First-principles data

Q: What does SCAN give for tetragonal MnIr (P4/mmm) (+1.2% biaxial strain in the (001) plane)?
A: The density of states within about 0.4 eV of the Fermi level is 0.992 states/eV per atom, the largest spin moment on one atom is 3.047 μB, the energy relative to the unstrained cell is 3.754 meV/atom and the mean in-plane stress, positive in tension is 3.944 GPa.

Task: estimate the r²SCAN result for TaMo3S5Se3 (Pm) (-1.5% uniaxial strain along [001]).
Answer: density of states within about 0.4 eV of the Fermi level 0.214 states/eV per atom

Q: What does r2SCAN+D3(BJ) give for monoclinic Sn₂Cu₃Ag₃ (Pm)?
A: The density of states within about 0.4 eV of the Fermi level is 0.250 states/eV per atom.

Q: What does GGA-PBEsol give for monoclinic Mo₂Nb₂Hf₂C₅ (Cm) (+1.6% biaxial strain in the (001) plane)?
A: The density of states within about 0.4 eV of the Fermi level is 0.356 states/eV per atom, the energy relative to the unstrained cell is 8.932 meV/atom and the mean in-plane stress, positive in tension is 7.353 GPa.

Task: estimate the GGA-PBE result for Tl6Sb5Bi (P-4m2) (-2% uniaxial strain along [100]).
Answer: density of states within about 0.4 eV of the Fermi level 0.224 states/eV per atom, energy relative to the unstrained cell 1.419 meV/atom and uniaxial stress, positive in tension -0.569 GPa

Task: estimate the r²SCAN result for rhombohedral Zr₂CN (R3̄m).
Answer: density of states within about 0.4 eV of the Fermi level 0.243 states/eV per atom and energy relative to the P3m1 order -15.00 meV/atom

Q: What does r²SCAN give for Pt2Si (Pnma)?
A: The density of states within about 0.4 eV of the Fermi level is 0.138 states/eV per atom.

Q: What does SCAN give for trigonal Pb₃Ge₁₃ (P3m1)?
A: The density of states within about 0.4 eV of the Fermi level is 0.169 states/eV per atom.